According to r2SCAN, columbite MgNb2O6(0 1 0) surface has an adsorption energy of H on an anion of 0.69 eV. At the r2SCAN+U level, Ca2V2O7(1 1 0) surface (C2/m, no. 12) shows an adsorption energy of H on an anion of 0.02 eV.